1. In4Sn4Bi (I4/mmm): r²SCAN states at the Fermi level per eV per atom of its element (In 5s) 0.13, states at the Fermi level per eV per atom of its element (In 5p) 0.27, states at the Fermi level per eV per atom of its element (Sn 5s) 0.081, states at the Fermi level per eV per atom of its element (Sn 5p) 0.38, states at the Fermi level per eV per atom of its element (Bi 6s) 0.040, states at the Fermi level per eV per atom of its element (Bi 6p) 0.49
2. TaRuAs (Pnma): r²SCAN colour CIELAB (L*) 79, colour CIELAB (a*) -1, colour CIELAB (b*) 2, colour CIELAB (C*) 3